{"formula": "Ba3Pd2O4Br2", "sg": "I4/mmm", "xc": "r2SCAN+rVV10", "mean surface energy of the equilibrium morphology [J/m2]": 0.42, "area fraction of the dominant facet family in the Wulff shape [%]": 66, "Wulff shape flatness": 4.01, "elongation ratio of the Wulff shape": 1, "equilibrium crystal shape (ECS) sphericity Ψ": 0.68, "E_f of a 5 nm nanoparticle [eV per atom]": -1.937}